Simulation summary

* Hg3Ag2Y3 in P-62m, hexagonal: r²SCAN+rVV10 atomic volume 24 Å^3/atom
* AuScS2 in P63/mmc: HSE06 hybrid DFT calculated electronic band gap 2.0 eV